Q: What does PET-OMat-S+D3(BJ) (machine-learned potential) give for Ca3Ga3HfIr3Ti2 (Imm2)?
A: The isotropic aggregate VS is 2.259 km s⁻¹ and the θD from the mean sound velocity is 295.7 K.

Q: What does N12 give for an ultrathin sheet of zinc molybdate (ZnMoO4)?
A: The IP is 7.73 eV.

Task: estimate the DFT-r2SCAN result for a neutral Al-on-Sb antisite (site 2 of 5) in Al5As2Ga2Sb5 (R3m) (42-atom cell, from the pure elements).
Answer: E_f 2.71 eV

Q: What does DFT-HSE06 give for the CdLi2S4Si(100) surface (I-4) (14.0 Å film)?
A: The IP is 6.38 eV.

Task: estimate the PET-OMat-S (machine-learned potential) result for a neutral missing Ca atom (site 1 of 2) in ordered Ca4As2.5P0.5 (I-4) (28-atom cell, from the pure elements).
Answer: E_f 2.67 eV

Q: What does r2SCAN+D3(BJ)-ATM give for Bi on the Hg site in ordered Mg0.75Hg0.25Se (Pmn2_1) (1 in 4)?
A: The calculated largest eigenvalue gap in the neighborhood of the Fermi level is 1.480 eV and the calculated gap between the highest occupied and lowest unoccupied levels is 0.380 eV.

Q: What does r2SCAN+rVV10 give for B3GaN2P2 (Cm)?
A: The cell parameter a is 12.03 Å, the lattice parameter b is 2.892 Å and the lattice parameter c is 10.13 Å.

Q: What does DFT-HSE06 give for Rh substituting for In in Ni3In (P63/mmc) (1 in 6) (remark: doubtful: it includes the strain energy of another functional's geometry)?
A: The substitution energy E_sub is 0.37 eV.

Task: estimate the DFT-PBEsol result for S substituting for O (site 5 of 5) in Y2Si2O7 (P21/m) (1 in 28) (remark: doubtful: the cell isn't fully relaxed).
Answer: substitution energy E_sub 3.71 eV

Q: What does DFT-HSE06 give for the (110) surface of MgAgP (F-43m) (6.4 Å film)?
A: The calculated smallest direct gap is 0.609 eV.

Q: What does SevenNet-0 (machine-learned potential) give for a neutral In-on-As antisite (site 2 of 4) in In5AlAs4Sb2 (P3m1) (36-atom cell, from the pure elements)?
A: The E_f is 1.42 eV.

Q: What does DFT-PBEsol give for AsBr6Fr2Na (Fm-3m)?
A: The average electron effective mass is 0.39 m_0.

Task: estimate the PBEsol+DMFT result for the CoCu2(001) surface (P2/m) (12.3 Å film).
Answer: largest paramagnetic-state d-shell local moment at long times 1.437 μ_B, largest equal-time local magnetic moment of any d shell 1.751 μ_B and quasiparticle mass renormalisation 3.792

Q: What does DFT-r2SCAN give for Y3Rh (Pnma)?
A: The calculated E_gap is 0.00 eV.
Measurements on it find a band gap of 0 eV (a metal, no gap).

Q: What does DFT-PBEsol give for the Heusler MnNi2Sn(110) surface (6.3 Å film)?
A: The surface energy γ is 1.51 J/m2.

Q: What does DFT-PBEsol give for a neutral N-on-C antisite in Cs2LiCoC6N6 (Fm-3m) (32-atom cell, from the pure elements)?
A: The E_f is 0.21 eV.